{"formula": "Rh(111) with 1.0 F per nm² on its terrace", "case": "etch step *RhF + *F → RhF2(g) (the Rh is an adatom, and takes F from the terrace), 0.99 nm² cell", "xc": "rev-vdW-DF2//r²SCAN+rVV10", "remark": "not checked against measurements; its electronic state is in doubt; r2SCAN+rVV10's magnetism here may be an artefact; the open-shell product is less sure", "reaction energy (to the separated products) [eV]": 3.08, "desorption energy of the gaseous product [eV]": 3.32}
{"formula": "decomposition of the PO adsorbate to O and P adatoms on aluminum-terminated theta-CuAl₂(001)", "xc": "optB88-vdW//rev-vdW-DF2", "remark": "not checked against measurements", "reaction energy (each species adsorbed separately) [eV]": -1.79}
{"formula": "CH₃OH* → CH₂OH* + H* on Al/Sc-terminated Al₃Sc(111)", "xc": "optB88-vdW//rev-vdW-DF2", "remark": "not checked against measurements", "reaction energy (each species adsorbed separately) [eV]": 0.14}
{"formula": "the reaction CH2CH* → CH2C* + H* on Mo(321)", "xc": "optB88-vdW//rev-vdW-DF2", "remark": "not checked against measurements", "reaction energy (each species adsorbed separately) [eV]": -0.54}
{"formula": "the reaction SiI* + H* → HI* + Si* on Si-terminated NbSi2(10-12)", "xc": "rev-vdW-DF2", "remark": "not checked against measurements; a pose with a barely broken bond is lower", "reaction energy (each species adsorbed separately) [eV]": 1.52}
{"formula": "scission of surface-bound CCCCC into surface-bound CCCC and a carbon adatom on the Si termination of Mo₃Si(110)", "xc": "r²SCAN+rVV10//rev-vdW-DF2", "remark": "not checked against measurements", "reaction energy (each species adsorbed separately) [eV]": 1.08}
{"formula": "BH(ads) → B(ads) + H(ads) on Ir(211) at 14.6 nm⁻² F precoverage", "case": "1.09 nm² surface supercell", "xc": "r²SCAN+rVV10//rev-vdW-DF2", "remark": "not checked against measurements; the layer rearranges into a higher form than its reference, and a lower one may exist; an adsorbed state may be short-lived; the layer has a lower arrangement that the search missed; the products may have a lower form, or attract", "reaction energy (each species adsorbed separately) [eV]": 0.98}
{"formula": "amorphous WO3 with 4.1 OH per nm² (a model of tungsten's native oxide)", "case": "reaction Hf(NEtMe)4 → Hf(NEtMe)3* + NEtMe* (Hf(NEtMe)4 = tetrakis(ethylmethylamido)hafnium), 1.46 nm² cell", "xc": "optB88-vdW//r²SCAN+rVV10", "remark": "not checked against measurements; one patch of a glass that a learned potential made", "reaction energy (from the separated reactants to the adsorbed products, with the surface annealed) [eV]": -2.52}